Calculated properties

r2SCAN predicts that GaN [P63mc] (wurtzite structure, under a constant hydrostatic pressure of 4 GPa, in tension along [0001], other stresses relaxed, stress and strain counted from the hydrostatic state) has a distance between the Ga-N neighbours that the load stretches most (at 12.5% tensile strain) of 2.149 Å, a distance between the Ga-N neighbours that the load stretches most (at 15% tensile strain) of 2.237 Å, a distance between the Ga-N neighbours that the load stretches most (at 16.2% tensile strain) of 2.293 Å and a distance between the Ga-N neighbours that the load stretches most (at 17.5% tensile strain) of 2.351 Å.